{"compound": "Y2Bi4O8Te", "space_group": "P42/mcm", "method": "HSE06 with spin-orbit coupling", "E_g,dir − E_g (HSE06+SOC) [eV]": 0.00, "E_g(HSE06) − E_g(HSE06+SOC) [eV]": 0.39}